Q: What does PET-OMat-S (machine-learned potential) give for Ni₂Co₃Si₅ in P4/mmm?
A: The formation energy per atom is -0.36 eV per atom.

Task: estimate the TM result for Al₂GaB₂P₄N in Imm2 (remark: doubtful: it includes the strain energy of another functional's geometry).
Answer: formation energy per atom -0.28 eV per atom

Task: estimate the r²SCAN result for NiFeCu₂Zr₈ in P422.
Answer: formation energy per atom -0.11 eV per atom

Q: What does rMS-RPBEl give for Zn₂PdNb in P4/mmm (remark: doubtful: it includes the strain energy of another functional's geometry)?
A: The formation energy per atom is -0.29 eV per atom.

Task: estimate the MACE-MPA-0 (machine-learned potential) result for Ga₃ZnIr₂Fe₄Ru₂Ti₄ in Fmm2.
Answer: formation energy per atom -0.48 eV per atom

Task: estimate the WC result for ZnSc₃N in R3̄c (remark: doubtful: it includes the strain energy of another functional's geometry).
Answer: formation energy per atom -1.17 eV per atom

Q: What does HSE give for Pd₂PtHf in P4/mmm (remark: doubtful: it includes the strain energy of another functional's geometry)?
A: The formation energy per atom is -1.13 eV per atom.

Task: estimate the r²SCAN result for Ga₂Pt₂Ca in I4/mmm.
Answer: formation energy per atom -0.90 eV per atom

Task: estimate the HSE result for Ni₈Pd₆PtFe in Cmmm (remark: doubtful: it includes the strain energy of another functional's geometry).
Answer: formation energy per atom -0.26 eV per atom

Q: What does LDA give for AlNi₂Ta in Fm3̄m (remark: doubtful: it includes the strain energy of another functional's geometry)?
A: The formation energy per atom is -0.48 eV per atom.

Q: What does GGA-PBEsol give for Ti₂NSb in P6₃/mmc?
A: The formation energy per atom is -1.20 eV per atom.

Q: What does HSE give for AlTa in I4₁/amd (remark: doubtful: it includes the strain energy of another functional's geometry)?
A: The formation energy per atom is -0.26 eV per atom.
Measurements on AlTa (phase not stated) find a formation enthalpy of -19.2 kcal/mol (298 K).